First-principles data

DD-RSH-CAM gives an yttrium-for-indium substitution in InSb-I a closest yttrium–antimony distance, charge state 0 of 2.92 Å and a displacement of Y from the lattice site in charge state 0 of 0.19 Å.
r2SCAN+rVV10 gives Y on Ga's site in zinc-blende GaSb in F-43m a closest yttrium–antimony distance, charge state 0 of 2.93 Å and a displacement of Y from the lattice site in charge state 0 of 2.27 Å.